Computed values

Crystal; Symmetry; Functional; Volume [Å³ per atom]
Rb₂ReI₂Cl₄; I4/m; r2SCAN+rVV10; 31.8
SrY₂BeO₅; I4/mcm; DFT (r2SCAN); 11.7
nitrosyl bromide (NOBr); Cm; HSE06+D3; 20.7
LuAlCl₆; Pnn2; r2SCAN+rVV10; 23.4